Mo2TiSiC4 [P3m1], P3m1 atomic arrangement with 10% mixed pairs; PBEsol; formation energy per atom: 0.22 eV/atom
Al7Co [P-6m2]; PET-OMat-S (machine-learned potential); formation energy per atom: -0.05 eV/atom
Pb4S2SeTe [Cmmm]; PBEsol; formation energy per atom: -0.46 eV/atom
Hf2CrN3 [P-3m1]; SevenNet-l3i5 (machine-learned potential); formation energy per atom: -1.33 eV/atom
GeSiC2 [Amm2]; LDA (remark: doubtful: it includes the strain energy of another functional's geometry); formation energy per atom: 0.63 eV/atom
Y2GaBAs4 [Pm]; PET-MAD-S 1.6 (machine-learned potential); formation energy per atom: -0.72 eV/atom
Sc2LuAlO6 [P-6m2]; PBEsol; formation energy per atom: -3.35 eV/atom
Sr4ICl7 [Pm]; vdW-DF-cx; formation energy per atom: -2.76 eV/atom
Ga4PAsSb2 [Pm]; PET-OMat-S (machine-learned potential); formation energy per atom: -0.23 eV/atom
PbInPtCu [F-43m]; PET-OMat-S (machine-learned potential); formation energy per atom: 0.02 eV/atom
Cu5Na3O4 [Cm]; PBE+D3(BJ) (remark: doubtful: it includes the strain energy of another functional's geometry); formation energy per atom: -0.76 eV/atom
CdPbSe2 [P3m1]; PBE (remark: doubtful: it includes the strain energy of another functional's geometry); formation energy per atom: -0.47 eV/atom
Mg2AsI [R3m]; PET-MAD-S 1.6 (machine-learned potential); formation energy per atom: -0.82 eV/atom
KErCoS3 [Cmcm]; PBE; formation energy per atom: -1.55 eV/atom
Ti2SnSr3O9 [Cmmm]; MACE-MPA-0 (machine-learned potential); formation energy per atom: -2.97 eV/atom
CaSrSn2O6 [P4/mmm]; PBE; formation energy per atom: -2.12 eV/atom